formula; space group; case; method; remark; result
amorphous In2O3; -; "In atom (bonded to 6 O; 3.95 Å from the defect) at an O vacancy (charge +2; the missing O was bonded to 3 In; nearest metals In at 2.2 Å, In at 2.3 Å, In at 2.4 Å, In at 3.1 Å and In at 3.2 Å)"; HSE06 on r2SCAN geometries; "such values missed their lab check, which had only other elements; a learned potential made the glass"; ¹¹⁵In quadrupolar coupling constant C_Q -210 MHz
zinc-blende GaAs; F-43m; Be on Ga's site next to interstitial Li, charge 0, atom: Li with 1 Be at 2.41 Å, 3 Ga at 2.60 Å and 6 As at 2.68 to 2.89 Å, part of the defect; r2SCAN ΔSCF; "such values missed their lab check, which had only other elements; one k-point can split like atoms by about 0.3 eV"; "Li 1s core-level binding energy shift relative to substitutional Li on the Ga site in charge state -2 3.00 eV; Li 1s initial-state CLS vs. Li_Ga (q = -2) 2.80 eV; core-hole screening contribution to the Li 1s binding-energy shift with respect to substitutional Li_Ga with charge -2 0.20 eV"
monoclinic ZrO2; -; C_O defect, O site surrounded by 3 Zr atoms averaging 2.09 Å away, m_tot(q = +1) = 1 μB, m_tot(q = 0) = 0 μB, q = 0 not in its ground-state configuration; DD-r2SCAN; one charge is never the lowest (negative U); "(+/0) defect level above the top of the valence band 3.94 eV; (+/0) defect level below the bottom of the conduction band 2.07 eV"
α-cristobalite SiO2(101) surface with 4.9 single silanol groups/nm²; -; reaction O-H* + SiF4 → O-SiF3* + HF (first ligand exchange), cell area 1.63 nm²; RPBE//r2SCAN+rVV10; not checked against measurements; "energy change on reactant adsorption (adsorbed minus separated) 0.08 eV; reaction energy with reactants and products at infinite separation 0.28 eV; energy of the separated products relative to the separated reactants for the best site identified 0.25 eV; net energy change for adsorption plus surface reaction, starting from separated reactants and excluding product desorption 0.24 eV; desorption energy of the gas-phase product 0.04 eV"
the gas-phase ligand exchange NbBr5 + Al(N(CH3)2)3 → Nb(N(CH3)2)Br4 + Al(N(CH3)2)2Br; -; -; r2SCAN-D4//ωB97X-D3(BJ); not checked against measurements; reaction enthalpy ΔHr (298 K) -83.4 kJ mol⁻¹
SiH3N(CH3)2 on the Ni/Si-terminated (111) surface of NiSi at an initial N(CH3)2 coverage of 3.5 nm⁻²; -; supercell area of 1.16 nm²; RPBE//rev-vdW-DF2; "a rough estimate, and no saddle; the path's top lies elsewhere"; energy required to push the molecule through the adsorbed layer, relative to the gas 1.94 eV
CoAl; Pm-3m, cubic; stretched equally in all directions within (111), thickness unconstrained; DFT (r2SCAN); run without spin, though a magnetic state lies lower at the highest stress; "average in-plane true stress at 0.8% biaxial strain 3.66 GPa; average in-plane true stress at 2% biaxial strain 8.70 GPa; average in-plane true stress at 4% biaxial strain 16.0 GPa; average in-plane true stress at 6% biaxial strain 21.9 GPa; average in-plane true stress at 8% biaxial strain 26.7 GPa; average in-plane true stress at 10% biaxial strain 30.4 GPa"
unsupported (112) nanosheet comprising 7 cationic layers of t-Hf0.5Zr0.5O2 (P42/nmc); -; indices based on a 3.6 × 3.6 × 5.2 Å unit cell, layered Hf/Zr ordering, bare surfaces; r2SCAN+rVV10; "not checked against measurements; it may have no barrier to the lower form; only metastable"; avg. bond length (cation layer no. 7 from the higher-vacuum-level surface) 2.073 Å
amorphous In-Ga-Zn oxide (In:Ga:Zn = 3:2:1); -; "O atom (bonded to 2 In and 1 Ga; 3.32 Å from the defect) at an O vacancy (charge 0; the missing O was bonded to 1 In and 2 Ga; nearest metals Ga at 1.5 Å, Ga at 1.7 Å, In at 2.7 Å, Ga at 3.3 Å and Zn at 3.6 Å)"; DFT (r2SCAN); "not checked against measurements; a learned potential made the glass; with the core hole its sign may differ"; "initial-state chemical shift of the O 1s binding energy from its mean in the defect-free film 0.04 eV; O 1s BE shift (initial state only, same atom, defective minus pristine) -0.14 eV"
SiBr2Cl2 on the Si-terminated ZrSi2(021) surface (axes c < a < b); -; -; optB88-vdW//rev-vdW-DF2; the same calculation in rev-vdW-DF2 missed its lab check on binding energies; "harmonic-oscillator adsorption free energy at 10 Pa, 200 °C 0.74 eV; harmonic-oscillator adsorption free energy at 10 Pa, 300 °C 0.99 eV; harmonic-oscillator adsorption free energy at 10 Pa, 400 °C 1.25 eV"
hydroxylated MgO(111) (13.1 bridging OH/nm²); -; "surface Mg atom (bonded to 5 O, and to F of the adsorbate; 1.1 Å below the adsorbate-free surface's top heavy atom; Mg-O 1.99 to 2.16 Å, Mg-adsorbate F 1.96 Å) beside reacted WF6 (split into F5OW (with O from the slab, with no bond to the surface) and F (on Mg)), 1.09 nm⁻² coverage"; r2SCAN ΔSCF on r2SCAN+rVV10 geometries; "its lab check passed, but had no case like this; other products may be lower"; "Mg 2p3/2 relative binding energy (substrate line set to zero) 0.40 eV; Mg 2p3/2 BE shift from the substrate line (initial-state part only) 0.23 eV; core-hole screening contribution to the Mg 2p3/2 BE shift relative to the substrate signal 0.17 eV"
the gas-phase ligand exchange ReCl5 + SiH(CH3)3 → ReHCl4 + SiCl(CH3)3; -; -; ωB97X-D3(BJ); -; "new Re–H bond length in the first product 1.63 Å; MBO(Re–H) for the new bond in the first product 0.94; net atomic charge of Re in the first product by Hirshfeld partitioning 0.43 e; newly formed Si–Cl bond distance in product 2 2.08 Å; Mayer bond order (MBO) of the newly formed Si–Cl bond in the second product 1.09; Hirshfeld charge on Si in the second product 0.39 e"
Pt(111) (clean surface); -; ordered monolayer of the carboxylic acid C12H24O2 (R-COOH → RCOO* + ½ H2, R = undecyl); r2SCAN+rVV10 on rev-vdW-DF2 geometries; this kind of calculation missed its lab check; packing density with the lowest energy per molecule among 3.75, 4.28 and 5 5.00 molecules/nm²
wurtzite GaN; P63mc; As on N's site next to Be on Ga's site, charge +1, atom: Be with 3 N at 1.68 to 1.74 Å and 1 As at 2.21 Å, part of the defect; PBEsol ΔSCF on r2SCAN geometries; such values missed their lab check, which had only other elements; Be 1s core-level binding energy shift relative to substitutional Be on the Ga site in charge state -1 0.78 eV
GaP; -; nearest-neighbor Cd_Ga–V_P pair, charge +1, spin 1/2, about Cs symmetry, nucleus: Ga with 3 P at 2.31 to 2.32 Å, 4.3 Å from the atom with the most spin; PBEsol on HSE06 geometries; this charge is never the stable one; Voronoi atomic spin population ρ 0.136 electrons
4H-SiC; -; nearest-neighbor N_C–O_C pair, hexagonal and quasi-cubic C sites, net spin 1 μB at charge 0 and 0 μB at charge -1, metastable configuration at charge 0; hybrid DFT (HSE06); "one charge is never the lowest (negative U); it has rearranged away from the named sites; such values missed their lab check"; Franck–Condon relaxation energy in charge state 0 after a vertical transition from charge state -1 0.73 eV
cubic diamond (C); -; O_C defect, spin state with total moment 1 μB for defect charge -1 and 0 μB for defect charge -2; DD-r2SCAN; such values missed their lab check; emission FWHM at 0 K for hole capture in charge state -2 0.13 eV
fluorinated (0001)-oriented alpha-phase Al2O3, fluorine areal density 15.3×10¹⁴ cm⁻²; -; ligand transfer F* + AlCl2(CH3) → Cl* + AlFCl(CH3), which hands Cl to a top Al atom (originally bonded to 3 O and 3 F), 1.37 nm² supercell; ωB97M-V//r2SCAN+rVV10; "not checked against measurements; a surface atom is also pulled from its site"; energy change from the separated reactants to the products as adsorbed, desorption not included 0.71 eV
IrSi; Pnma, orthorhombic; Rh_Si defect, element-rich limits at μi = μi(pure element) or where a vacancy formation energy reaches zero, other compounds neglected; RPBE on r2SCAN geometries; not checked against measurements; "Rh impurity formation energy in the Ir-rich limit, referenced to bulk Rh 1.63 eV; Rh impurity formation energy in the Si-rich limit, referenced to bulk Rh 2.96 eV"
amorphous In2O3 with one added La atom; -; charge state +3, ground-state site in each structural model, averaged over models; DFT (r2SCAN); a learned potential made the glass; "q_Bader(La) 2.19 e; net spin moment 0.0 μ_B"
interstitial O near the interface of Al2O3 on GaN(0001); -; 0.1 Å into the amorphous Al2O3 from interface 2, the N face, (000-1), of GaN against Al2O3, bonded to 3 Al at charge 0, bonded to 3 Al at charge -2; TASK; "one site in one model; includes a wider rearrangement of the stack; the defect moves or rebonds away from this site; not converged with the cell's size; its depth differs with its charge; the same calculation in HSE06 missed its lab check"; spacing of the (q/q−1) and (q+1/q) charge transition levels, U_eff = ε(q/q−1) − ε(q+1/q), at q = -1 -0.41 eV
CH3O on Al-terminated ZrAl3(110) with the ZrAl₃-type (D0₂₃) structure; -; -; r2SCAN+rVV10//rev-vdW-DF2; the same calculation in rev-vdW-DF2 missed its lab check; E_form (ref. CH4(g), H2O(g), H2(g)) -0.65 eV
SiMe2(NMe2)2 adsorbed on bare hexagonal La2O3(0001); -; adsorbed as the whole molecule, 0.83 per square nanometre; rev-vdW-DF2//r2SCAN+rVV10; not checked against measurements; energy of adsorption, negative when adsorption is favorable -0.79 eV
rhombohedral Bi2Se3; -; Li_i defect, atoms exchanged with reservoirs of the pure elements; r2SCAN+rVV10 with HSE06 band edges; "a lower state may be missing; not checked against measurements"; "midgap formation energy -1.89 eV; favoured charge state with the Fermi energy at the middle of the band gap 1 e"
bare rutile SnO2(110); -; ordered monolayer of the carboxylic acid C9H18O2 (R-COOH → RCOO* + H*, R = octyl, H* on a surface anion), 4.66 × 10¹⁴ molecules/cm², 2 per cell; r2SCAN+rVV10 on rev-vdW-DF2 geometries; "this kind of calculation missed its lab check; sensitive to the slab's thickness; such changes were mostly too negative; not every molecule is bonded to the surface; protons moved, so the layer isn't quite the equation's product"; coating-induced work function change Δφ from the vacuum level shift under flat-band conditions -2.24 eV
polar o-phase (Pca21) HfO2 (011) film with 8 layers of metal ions and vacuum on both sides; -; c as the polar axis, O exchanged for F on the negative surface and F⁻ adsorbed on the positive surface, 3 of each per 1×2 cell of area 74 Å²; one-shot HSE06 on r2SCAN+rVV10 orbitals and geometries; "not checked against measurements; includes the effect of the field from its faces' net charge; the bare film is only metastable; it may have no barrier to the lower form; only metastable"; E(modified film + released H2O) − E(bare film + consumed HF), per pair of charges added to the faces -3.137 eV
surface reaction CHCHCHCC_ads → CCHCHCC_ads + H_ads on single-crystal Ir(100); -; -; RPBE//rev-vdW-DF2; not checked against measurements; ΔE_rxn (species adsorbed separately) 0.27 eV
2H-phase WS2 (P63/mmc) with 4.17% Mo-for-W substitution (dopant concentration 7.7×10²⁰ cm⁻³); -; bulk layered host at its undoped r2SCAN+rVV10 lattice constants, regularly spaced neutral dopants, without spin-orbit effects; HSE06 on r2SCAN+rVV10 geometries; not checked against measurements; "host-band free-carrier count per dopant 0.00; calculated band gap Eg of the undoped host 1.576 eV; calculated E_LUMO − E_HOMO of the doped cell over the sampled k-points 1.546 eV"
the aqueous cleavage of the Si-P bond of Si(OH)3-PH2 (a cluster model of phosphorus-doped silicon) by water; -; 3 further explicit waters, in pure water, associative path; ωB97M-V/C-PCM//B3LYP-D4; this method missed its lab check; "Gibbs free energy of activation ΔG‡ at 25 °C for the greatest climb from the reactants or any previously reached minimum 93.7 kJ mol⁻¹; log10 of the reaction rate per bond in 1/s from the Eyring equation for pure water at 25 °C -3.6"
TiN; Fm-3m, cubic; ordered substitutional alloy with C occupying 1/8 of the N sites, neutral Ti8N7C cell of symmetry Fm-3m, in tension along [100], other stresses relaxed; DFT (r2SCAN); -; "transverse strain perpendicular to the loading direction and to [010] at 15% tensile strain -2.2 %; transverse strain perpendicular to the loading direction and to [010] at 17.5% tensile strain -2.5 %; transverse strain perpendicular to the loading direction and to [010] at 20% tensile strain -2.8 %"
an extra Mg atom in amorphous Mo2C; -; relaxed from the largest voids, mean over sites; DFT (r2SCAN); "this method missed its lab check; a learned potential made the glass; single hops understate the barrier to diffusion"; "single-hop diffusion barrier, easiest hop 1.85 eV; solution energy at the easiest hop's saddle against bulk Mg 3.59 eV"
cubic Y2O3; Ia-3; Bi on Y's site, on the Y site with 6 O neighbours at a mean 2.28 Å, net spin 0 μB at charge 0 and 1 μB at charge -1; DD-r2SCAN; "one charge is never the lowest (negative U); such values missed their lab check"; "Franck–Condon relaxation energy in charge state 0 after a vertical transition from charge state -1 1.43 eV; HR factor, q = 0, starting at the q = -1 geometry 58; effective phonon energy ħΩ in charge state 0, along the 0/-1 configuration coordinate 21 meV; Franck–Condon relaxation energy in charge state -1 after a vertical transition from charge state 0 1.19 eV; HR factor, q = -1, starting at the q = 0 geometry 53; effective phonon energy ħΩ in charge state -1, along the 0/-1 configuration coordinate 18 meV"